At the HISS level, LuSBr (Pmmn) shows a computed Eg of 4.3 eV.
At the r²SCAN+D4 level, Zn3Al (C2/m) (-2% biaxial strain in the (010) plane) shows a computed Eg of 0.0 eV.